DFT results

DFT (LDA) gives half-Heusler TiPtGe in F-43m, no. 216 (uniaxial strain ∥ [110]: +1.5%) (remark: doubtful) a CBM effective mass of 0.51 m₀.

DFT (PBEsol) gives Pb2GeO4 in Pnma (remark: doubtful) a CBM effective mass of 0.49 m₀.

PBEsol+D3(BJ) gives monoclinic dibarium trisilicate in P2_1, no. 4 (biaxially strained by +1.5% in the (001) plane) a CBM effective mass of 0.44 m₀.

DFT (PBEsol) predicts that Na2AuGaF6 in C2/m (+0.5% biaxial strain in the (100) plane) has a CBM effective mass of 0.83 m₀.

DFT (LDA) predicts that monoclinic scandium gallium nitride (ScGaN2) in Cm, no. 8 (constrained to the ScAlN2 lattice) (remark: doubtful) has a CBM effective mass of 0.25 m₀.

DFT (PBEsol) gives orthorhombic PbCd3SeTe3 in Pmm2, no. 25 (biaxially strained by -0.5% in the (001) plane) a CBM effective mass of 0.25 m₀.

DFT (PBEsol) gives Na4GaCl5 in C2/m (remark: doubtful) a CBM effective mass of 1.28 m₀.

DFT (PBEsol) gives rhombohedral lead cadmium selenide (PbCd4Se5) in R3m, no. 160 a CBM effective mass of 0.16 m₀.

rVV10 predicts that orthorhombic carbon ditelluride in Pbcn, no. 60 (biaxially strained by -0.8% in the (001) plane) (remark: doubtful) has a CBM effective mass of 0.56 m₀.

DFT (LDA) predicts that trigonal calcium potassium selenide (CaK2Se2) in P-3m1, no. 164 (biaxially strained by -0.8% in the (10-10) plane) has a CBM effective mass of 0.24 m₀.

DFT (PBEsol) predicts that cubic potassium lithium tantalum oxide (KLi3Ta4O12) in Im-3, no. 204 (remark: doubtful) has a CBM effective mass of 0.49 m₀.

PBEsol+D3 gives monoclinic Ca2LuSbO6 in C2/m, no. 12 a CBM effective mass of 0.41 m₀.

rev-vdW-DF2 predicts that H4CuO2Cl2 in Pmna (at 5 GPa) has a CBM effective mass of 1.51 m₀.

TASK gives cubic neon in Fm-3m, no. 225 a CBM effective mass of 0.78 m₀. Measurements on Ne (solid, Fm-3m) find an electron mass of 0.5 m_e (from Wannier series of CH3I impurity, impurity exciton spectra).

DFT (r2SCAN) predicts that zinc-blende magnesium telluride (pressure: 1.5 GPa) has a CBM effective mass of 0.37 m₀.

DFT (PBEsol) gives tetragonal gallium aluminum arsenide (GaAlAs2) in P-4m2, no. 115 (+1.8% [100]/[001] shear strain) a CBM effective mass of 0.07 m₀.

HSE06+D3 predicts that orthorhombic carbon disulphide in Cmce, no. 64 (pressure: 0.5 GPa) (remark: doubtful) has a CBM effective mass of 1.12 m₀.

r²SCAN+rVV10 predicts that trigonal nickel platinum oxide (NiPtO4) in P-3m1, no. 164 (uniaxial strain ∥ [0001]: -1%) has a CBM effective mass of 1.21 m₀.

DFT (LDA) gives orthorhombic magnesium nickel oxide (Mg2NiO4) in Cmmm, no. 65 (constrained to the Mg2PdO4 lattice) (remark: doubtful) a CBM effective mass of 1.22 m₀.

r²SCAN+D3(BJ) predicts that C13H10N4Te5 in C2 (+0.75% biaxial strain in the (010) plane) (remark: doubtful) has a CBM effective mass of 4.40 m₀.

DFT (r2SCAN) predicts that rhombohedral lutetium aluminum hydride (LuAlH6) in R-3m, no. 166 (pressure: 8 GPa) (remark: doubtful) has a CBM effective mass of 0.32 m₀.

DFT (PBEsol) gives orthorhombic BaPb2Te2Se in Immm, no. 71 a CBM effective mass of 0.18 m₀.

rVV10 gives AsOF in P21 a CBM effective mass of 1.14 m₀.

mBEEF predicts that trigonal Mg6SSeTe4 in P3m1, no. 156 (+2.25% [0001]/[11-20] shear strain) has a CBM effective mass of 0.32 m₀.

DFT (r2SCAN) predicts that monoclinic indium gallium aluminum antimonide (InGaAl3Sb5) in Cm, no. 8 (biaxially strained by +0.8% in the (001) plane) (remark: doubtful) has a CBM effective mass of 0.07 m₀.

DFT (PBEsol) gives Ba2Sr2Se3Te in I4/mmm a CBM effective mass of 0.36 m₀.

r²SCAN+rVV10 gives cubic sodium lead tantalum oxide (NaPb4Ta3O12) in Im-3m, no. 229 (constrained to the NaBa4Ta3O12 lattice) a CBM effective mass of 0.28 m₀.

AM05+U gives monoclinic Cd5MgS3Te3 in Cm, no. 8 a CBM effective mass of 0.10 m₀.

DFT (LDA) predicts that hexagonal tungsten molybdenum selenide (WMo3Se8) in P-6m2, no. 187 (-3% (0001) biaxial strain, out-of-plane dimension fixed) has a CBM effective mass of 0.43 m₀.

DFT (PBEsol) gives red lead (Pb3O4) (-3.6% strain along the [110] axis, no transverse cell relaxation) a CBM effective mass of 0.34 m₀.

DFT (PBEsol) gives rock-salt NaF in Fm-3m (+1.6% biaxial strain in the (001) plane) a CBM effective mass of 0.56 m₀.

HISS gives hcp argon in P6_3/mmc, no. 194 (pressure: 2 GPa) a CBM effective mass of 0.52 m₀. As measured, Ar (solid, Fm-3m) at ambient pressure has an electron mass of 0.45 m_e (from Wannier series of methyl iodide impurity, impurity absorption spectra).